{"formula": "La2NiAg", "sg": "P4/mmm, No. 123", "xc": "BEEF-vdW", "cell volume per atom [Å^3/atom]": 25.7}